DFT results

crystal	space group	system	method	conductivity mass m_cond at room temperature and an electron density of 10¹⁸/cm³ [m₀]	complexity factor N_v*K* at room temperature for electron doping of 10¹⁸ cm⁻³	maximum n-type power factor along the best axis at room temperature (τ = 10 fs) [μW/(cm K²)]	m_c* (holes, p = 10¹⁸ cm⁻³, T = 300 K) [m₀]	N_v*K* at room temperature and a hole density of 10¹⁸/cm³	best-axis power factor S²σ at optimal hole doping at room temperature for a relaxation time of 10 fs [μW/(cm K²)]
SbAsTe3	P3m1, no. 156	temperature: 300, doping: 18	r²SCAN	0.13	14.5	48.0	0.25	7.9	16.7